Simulation summary

crystal & space group & functional & formation energy [eV/atom] \\
\hline
ScBi2SbS6 & P1 & PBEsol & -0.72 \\